Computed values

formula; system; method; remark; result
β-phase Ga2O3(010) surface after hydroxylation, with areal densities of 5.8 nm⁻² for terminal OH and 5.8 nm⁻² for bridging OH; "reaction O-GaEt2* + OH → O-GaEt(OH)* + Et (ligand's substitution by a radical; following O-H* + GaEt3 → O-GaEt2* + C2H6; the grafted Ga is bonded to one O and one OH of the surface), 1.37 nm² cell"; HSE06-D3(BJ)//r2SCAN+rVV10; not checked against measurements; "energy of reaction between isolated reactants and isolated products -1.80 eV; E(separated products, best site found) − E(separated reactants) -2.34 eV; product-complex energy relative to the separated reactants (products adsorbed, not yet desorbed) -2.17 eV; energy of desorption of the gaseous product 0.37 eV"
bare θ-TaN(0001), ending in Ta; ordered monolayer of the carboxylic acid C9H18O2 (R-COOH → RCOO* + ½ H2, R = octyl); optB88-vdW on rev-vdW-DF2 geometries; "this kind of calculation missed its lab check; at one density or more, a carboxylate has bent over, and binds through its carbon too"; packing density with the lowest energy per molecule among 3.84, 4.48 and 5.38 3.84 molecules/nm²
gas-phase dissociative electron ionization of WOCl4(py) with loss of O⁺, leaving neutral WCl4(py) and 2 outgoing electrons; py: pyridine; PBE0-D3(BJ)//ωB97X-D3(BJ); not checked against measurements; thermochemical threshold at 0 K 19.45 eV
Ca at the coincidence interface of Cu(111) with β-Si3N4(0001); one solute atom per 0.50 nm², matched at 9:1 surface cells, rotated by 0°, Si3N4 strained by -0.3% and -0.3%; DFT-PBEsol; "the same calculation in r2SCAN missed its lab check; an idealized interface, with no sites tried inside the Si3N4; the conductor would break within itself first; the fracture surfaces are metastable; includes a transfer of charge that parted faces wouldn't have"; Rice-Wang change in cleavage work per impurity atom (negative when embrittling), impurity left on the Si3N4 side of the cleaved interface -2.19 eV
amorphous oxide of In and Zn in the atomic ratio 1:2; "Zn atom (with a share of the trapped electrons; neighbours O at 1.96, 2.01 and 2.04 Å; nearest metal In at 2.61 Å; 1.57 Å from the defect) at an O vacancy (charge 0; the missing O was bonded to 1 In and 3 Zn; nearest metals Zn at 1.6 Å, In at 1.6 Å, Zn at 2.2 Å, Zn at 2.8 Å and In at 3.3 Å)"; r2SCAN ΔSCF; "not checked against measurements; a learned potential made the glass; it may ionize in a larger cell"; Zn 2p core-level shift (CLS) from the mean Zn binding energy in the pristine film -0.11 eV
cleavage of the Ge-Ge linkage in the Ge cluster model Ge(OH)3-GeH3 by aqueous F⁻ together with NH4⁺; 3 further explicit waters, etchant at 1 mol/L, its parts already together, associative path; ωB97M-V/C-PCM//B3LYP-D4; this method missed its lab check; G_rel of the product complex (25 °C, reference: infinitely separated reactants) 38.1 kJ mol⁻¹
antiferrodistortive STO; Mn_Ti, charge 0, spin 3/2, about C1 symmetry, nucleus: Ti with 6 O at 1.87 to 2.04 Å, 3.87 Å from the atom with the most spin, mean of 3 alike; DD-PBE0 on HSE06 geometries; "hardly checked against measurements for such a metal; some of the distortion may be the host's own; its structure isn't quite that of the measured centre"; "⁴⁷Ti Fermi contact term a_iso 0.87 MHz; axial component of the ⁴⁷Ti hyperfine tensor, (A∥ − a_iso)/2 0.04 MHz"
bare ZrN(100); ordered monolayer of the thiol C10H5F17S (R-SH → RS* + ½ H2, R = 1H,1H,2H,2H-perfluorodecyl), 3.82 molecules per nm², 2 per cell; BEEF-vdW on rev-vdW-DF2 geometries; "this kind of calculation missed its lab check; such changes were mostly too negative"; work-function modification Δϕ due to the coating 2.69 eV
freestanding ZrO2 membrane with (111) faces and 6 cation layers, derived from the monoclinic P21/c polymorph; bare, doped with 2 Y for Zr and 1 O vacancy per 49 Å² cell, dopants in the outermost cation layer; r2SCAN on r2SCAN+rVV10 geometries; not checked against measurements; "dissolution energy of bixbyite Y2O3 with displaced host cations forming monoclinic ZrO2 -0.191 eV per Y; doping-induced change in the vacuum level difference (dopant-side surface minus opposite surface) -0.27 eV"
the gas-phase oxidative addition WCp2 + H2O → WHCp2(OH); -; transition-state theory with Eckart tunneling on ωB97M-V//ωB97X-D3(BJ); "this method missed its lab check on rates; needs a change of spin, so may be far slower; another path, which needs no crossing of spins, may set the rate; may be far slower at low pressure; strong spin-orbit coupling is left out"; "log10(k∞/cm³ molecule⁻¹ s⁻¹) at 100 °C on the singlet surface -18.1; log10(k∞/cm³ molecule⁻¹ s⁻¹) at 200 °C on the singlet surface -17.2; log10(k∞/cm³ molecule⁻¹ s⁻¹) at 300 °C on the singlet surface -16.6; log10(k∞/cm³ molecule⁻¹ s⁻¹) at 400 °C on the singlet surface -16.1"
monoclinic hafnia; V_O–Mg_Hf pair, on the O site with 4 Hf neighbours at a mean 2.20 Å, net spin 1 μB at charge -1 and 0 μB at charge -2, in a metastable form at charge -1; DD-r2SCAN; such barriers missed their lab check, and real ones can be far lower; "classical barrier for electron capture at charge state -1 (configuration-coordinate diagram) 0.14 eV; Marcus activation energy for electron capture by the defect in charge state -1 0.13 eV"
α-cristobalite SiO2(101) surface with 4.9 single silanol groups per nm²; "band of the bend of CH bonded to two C and Ru (mixed with the C-C stretch of CH bonded to two C and Ru; the 4th highest in wavenumber of 6 such; 2 modes per cell) at the reacting site after the step O-H* + RuCpEt(CO)2 → O-Ru(C5H5)(CO)2* + C2H6, 1.6 nm² cell"; rev-vdW-DF2; "not checked against measurements; the product may have lower forms"; integrated IR absorption intensity per cell, polarised along the surface normal 12 km/mol
amorphous In-Ga oxide (In:Ga = 1:5); "Ga atom (with a share of the trapped electrons; neighbours O at 1.96, 2.00 and 2.15 Å; nearest metal In at 2.96 Å; 3.25 Å from the defect) at an O vacancy holding one H (charge -1; as H on metal; the missing O was bonded to 3 Ga; nearest metals Ga at 2.0 Å, Ga at 2.2 Å, Ga at 2.2 Å, Ga at 3.4 Å and In at 3.5 Å)"; LAK ΔSCF on r2SCAN geometries; "not checked against measurements; a learned potential made the glass; it may ionize in a larger cell; metals trap two of the electrons, and in HSE06 such forms are almost never as stable as charge +1; without the cell's charged background, about 0.2 eV higher per unit of positive charge"; Ga 2p core-level shift (CLS) from the mean Ga binding energy in the pristine film -0.86 eV
Hf0.5Zr0.5O2:Se in the polar Pca21 orthorhombic phase, 1.56% anion-site substitution; stress-free, one quasi-random Hf16Zr16O63Se cell; DFT (LDA); -; "⟨ε^S⟩, static relative permittivity 23.3; κ along the long axis a (static, fixed strain) 21.1; ε22^S (static) 25.5; κ along the polar axis c (static, fixed strain) 23.5"
amorphous Si2N2O surface bearing 1.7 NH2 groups, 3.4 OH groups and 3.4 NH groups per square nanometer; "etch step (*O)SiF3 + HCl(g) → *OH + SiClF3(g) (HCl breaking the last Si-O back bond; once the site has reacted with 2 HF; the site also has a dative bond to *NH2), at the Si that starts bonded to F at 1.64, F at 1.64, F at 1.67, N at 1.75 and O at 1.77 Å, whose 1.77 Å bond breaks, 1.18 nm² cell"; r2SCAN+rVV10; "a proton is already shared or passed in the adsorbed state; one patch of a glass that a learned potential made; one site of one small amorphous model; other bonds change too; the reference surface relaxed to a lower form; the surface is metastable, as it has a lower form"; "ZPE correction to the activation energy from the adsorbed state -0.18 eV; zero-point energy term in the adsorption energy of the pre-reaction complex 0.16 eV"
silicon-I; Ni_i–Ga_Si pair, in its lowest form at each charge; DFT-HSE06; -; "(0/−) charge transition level above the VBM 0.66 eV; dε(0/-1)/dP, referenced to the VBM -22 meV/GPa; pressure derivative of the (0/-1) level depth below the conduction-band minimum 4 meV/GPa"
SiF3* on Si-terminated ZrSi2(021) (c < a < b); -; optB88-vdW//rev-vdW-DF2; the same calculation in rev-vdW-DF2 missed its lab check; formation energy E_f with respect to gaseous HF, SiH4 and H2 -4.89 eV
amorphous oxide of Ga and Zn in the atomic ratio 2:1; "H atom (neighbours Ga at 1.55 Å (which has 4 O), Ga at 1.94 Å (3 O); nearest O at 2.44 and 2.46 Å) at an O vacancy holding one H (charge -1; as H on metal; the missing O was bonded to 3 Ga; nearest metals Ga at 1.7 Å, Ga at 1.8 Å, Ga at 2.2 Å, Zn at 2.9 Å and Ga at 3.1 Å)"; LAK on r2SCAN geometries; "such values missed their lab check, which had only other elements; a learned potential made the glass; metals trap two of the electrons"; "nuclear quadrupole coupling constant C_Q of ²H 0.090 MHz; EFG asymmetry parameter η 0.06"
dissociation of TiI4* into TiI3* and I* on the Al-terminated Al3Ti(110) surface precovered with 17.1 Al atoms/nm²; 1.4 nm² cell; RPBE//rev-vdW-DF2; "an adsorbed state may be short-lived; it may split as it lands; the saddle has no imaginary mode on a rigid slab"; transition-state energy relative to the adsorbed reactant 0.02 eV
amorphous oxide of Ga and Zn in the atomic ratio 1:2; "O atom (of a hydroxyl; neighbours Zn at 1.91 Å (which has 4 O), Zn at 2.03 Å (4 O), Zn at 2.19 Å (5 O); H at 1.027 Å; 1.03 Å from the defect) at interstitial H (charge -1; as a hydroxyl; nearest metals Zn at 2.2 Å, Zn at 2.4 Å, Zn at 2.5 Å, Zn at 2.6 Å and Zn at 2.7 Å)"; r2SCAN ΔSCF; "a learned potential made the glass; metals trap two of the electrons, and in HSE06 such forms are almost never as stable as charge +1; includes a lasting rearrangement of the glass; without the cell's charged background, about 0.2 eV higher per unit of positive charge"; O 1s core-level shift (CLS) from the mean O binding energy in the pristine film 0.49 eV
F-covered monoclinic ZrO2(-111), 18.0 F atoms/nm²; "ligand transfer F* + AlCl(CH3)2 → Cl* + AlF(CH3)2, which hands Cl to a top Zr atom (originally bonded to 5 F and 3 O; already with 1 Cl in place of as many F), 1.33 nm² cell"; ωB97M-V//r2SCAN+rVV10; "r2SCAN+rVV10 missed its lab check on barriers; a lower path may exist; a more strongly bound state lies off this path; the ligand ends on another atom; the starting surface has a lower form; the surface is metastable, as it has a lower form"; largest cumulative energy rise from any state to a later one on the reaction and desorption pathway 1.59 eV
clean In0.5Ga0.5As(110) surface after uptake of 5.5 Cl atoms/nm²; 1.46 nm² cell; HSE06//r2SCAN+rVV10; "a rebuilt layer, which a real surface needn't reach; r2SCAN+rVV10 missed its lab check on level shifts; the alloy is an ordered stand-in"; vacuum level offset between the modified and unmodified surfaces (modified minus unmodified), referenced to the bulk-like region of the slab 1.71 eV
c-boron nitride; Ti_B, in its lowest form at each charge; DFT-r2SCAN; not checked against measurements; "(+/0) charge transition level above the VBM 2.89 eV; dε(+1/0)/dP, referenced to the VBM 5 meV/GPa; pressure derivative of the (+1/0) level depth below the conduction-band minimum -1 meV/GPa"
amorphous oxide of In and Ga in the atomic ratio 2:1; "O atom (bonded to 3 In; 3.11 Å from the defect) at an O vacancy holding two H (charge +2; as one H on metal and a hydroxyl; the missing O was bonded to 2 In and 1 Ga; nearest metals Ga at 1.9 Å, In at 2.2 Å, In at 2.2 Å, In at 3.4 Å and In at 3.7 Å)"; LAK on r2SCAN geometries; "such values missed their lab check; a learned potential made the glass"; C_Q(¹⁷O) 3.09 MHz
clean NiSi(010) slab (Miller indices referred to the Pnma cell with b shortest); "surface Ni atom (bonded to 4 Si, and to Cl of the adsorbate; 0.2 Å above the adsorbate-free surface's top heavy atom) beside intact adsorbed InCl3, coverage 0.89 per nm²"; r2SCAN ΔSCF on r2SCAN+rVV10 geometries; "its lab check passed, but had no case like this; the thin slab distorts; the surface is metastable, as it has a lower form; partly dissociated, with a bond stretched by over 18%; its calibration, in a metal, may not carry over; at best metastable, as a reacted form is lower"; EB(Ni 2p3/2) (EF = 0, calibrated to one experimental line) 852.91 eV
gas-phase dissociative ionization e⁻ + Ge(Me-amd)2 → Ge(Me-amd) + Me-amd⁺ (rearranged) + 2 e⁻; Me-amd: N,N'-dimethylacetamidinato; B2GP-PLYP-D3(BJ)//ωB97X-D3(BJ); not checked against measurements; thermochemical threshold at 0 K 11.31 eV
a-Ta2O5 (4.7 OH/nm²); N atom (bonded to 2 C and Si, and to Ta of the surface) of intact adsorbed SiMe3(NMe2), coverage 0.79 per nm²; r2SCAN on r2SCAN+rVV10 geometries; "one small patch, and a learned potential made the glass; the surface is metastable, as it has a lower form; at best metastable, as a reacted form is lower"; "initial-state Bader charge of N (no core hole) -1.48 e; Bader charge of N with the core hole (hole charge included) -1.31 e; gain in QTAIM electron population of the adsorbate due to the core hole (exaggerates the charge transfer) 0.16"
one additional O atom incorporated in an amorphous ZrB2 matrix; mean over cells, most stable site half filled in equilibrium with ideal triplet O2 gas; RPBE on rescaled r2SCAN geometries; "not checked against measurements; a most stable site has a host atom moved to another place, and a lower one may have been missed; a cell of the glass isn't fully settled; a learned potential made the glass"; "gas pressure at 25 °C as log₁₀(p/bar) -104.2; gas pressure at 100 °C as log₁₀(p/bar) -81.3; gas pressure at 400 °C as log₁₀(p/bar) -40.9"
the gas-phase dissociative ionization e⁻ + Cu(Me-amd)2 → Cu(Me-amd) + Me-amd⁺ (rearranged) + 2 e⁻; Me-amd: N,N'-dimethylacetamidinato; r2SCAN-D4//ωB97X-D3(BJ); not checked against measurements; thermochemical threshold at 0 K 11.33 eV
inward diffusion of C at the Si/Ti-terminated TiSi(210) surface; axes b < c < a, 1.0 C atoms/nm², from its most stable site on the surface to that up to 2.15 Å deep; BEEF-vdW on rescaled rev-vdW-DF2 geometries; not checked against measurements; overall classical barrier height (ZPE excluded) 0.58 eV
rupture of the silicon–oxygen bond of the low-k organosilicate model compound Si(CH3)(OH)2-OSiH3 by the HF2⁻ anion in an aqueous medium; 1 further explicit water, etchant at 1 mol/L, associative path; ωB97M-V/C-PCM//B3LYP-D4; "this method missed its lab check; with so few waters the separated reactants lie too high, so the etchant seems too reactive"; "free energy of the pre-reaction complex with respect to the isolated reactants at 25 °C 7.4 kJ mol⁻¹; ΔG_TS1 relative to the sum of the isolated reactants (Si–F bond making, T = 25 °C) 55.4 kJ mol⁻¹; free energy of the adduct intermediate relative to the isolated reactants at 25 °C 41.5 kJ mol⁻¹; Gibbs free energy of TS2 (Si–O bond cleavage with H transfer) relative to the separated reactants at 25 °C 51.0 kJ mol⁻¹; G_rel of the product complex (25 °C, reference: infinitely separated reactants) 8.5 kJ mol⁻¹"
a-In–Ga–Zn–O with cation ratio In:Ga:Zn = 3:1:1; "O atom (bonded to 2 In and 2 Zn; to 2 In and 3 Zn without the defect; 3.54 Å from the defect) at interstitial H (charge +1; as a hydroxyl; nearest metals In at 2.4 Å, Zn at 2.5 Å, Zn at 2.6 Å, In at 2.6 Å and In at 2.6 Å)"; DFT-r2SCAN; "not checked against measurements; a learned potential made the glass; without the cell's charged background, about 0.2 eV higher per unit of positive charge; with the core hole its sign may differ"; "initial-state oxygen 1s core-electron binding energy minus its mean value in the film without defects -0.21 eV; initial-state ΔBE(O 1s) vs. the same atom without the defect 0.27 eV"